Computed values

Formula & System & Functional & Remark & ¹⁷O QCC (C_Q) [MHz] \\
\hline
low-density non-crystalline InGaZnO$_4$ (mass density 4.75 g/cm³) & O atom (bonded to 1 In, 1 Ga and 1 Zn; 3.67 Å from the defect) at interstitial H (charge +1; as a hydroxyl; nearest metals Zn at 2.4 Å, In at 2.5 Å, Zn at 2.6 Å, Ga at 3.3 Å and Ga at 3.7 Å) & HSE06 on r2SCAN geometries & such values missed their lab check; a learned potential made the glass & 5.52 \\